Calculated properties

crystal	space group	functional	result
C$_{13}$H$_{10}$O$_5$	#2	r²SCAN+rVV10	first-neighbor distance r(H–O) 0.98 Å; first-neighbor distance r(C–H) 1.08 Å; first-neighbor distance r(C–O) 1.21 Å; minimum C–C interatomic distance 1.33 Å
EuPd$_2$Sn$_2$	#129	r2SCAN	first-neighbor distance r(Pd–Sn) 2.63 Å; first-neighbor distance r(Eu–Sn) 3.50 Å
RbScP$_2$S$_7$	#5	r²SCAN+rVV10	first-neighbor distance r(P–S) 2.01 Å; first-neighbor distance r(Sc–S) 2.56 Å; first-neighbor distance r(Rb–S) 3.45 Å
TiFe7	Im-3m	r2SCAN	minimum Fe–Fe interatomic distance 2.50 Å; first-neighbor distance r(Ti–Fe) 2.50 Å
YGa3	P63/mmc	r2SCAN	minimum Ga–Ga interatomic distance 2.73 Å; first-neighbor distance r(Y–Ga) 3.04 Å
La$_2$SF$_4$	#136	r2SCAN	first-neighbor distance r(La–F) 2.46 Å; first-neighbor distance r(La–S) 2.97 Å
LaAl4	I4/mmm	r2SCAN	minimum Al–Al interatomic distance 2.57 Å; first-neighbor distance r(La–Al) 3.34 Å
MoPd$_3$Cu$_2$	#123	r2SCAN	first-neighbor distance r(Pd–Cu) 2.60 Å; first-neighbor distance r(Mo–Pd) 2.75 Å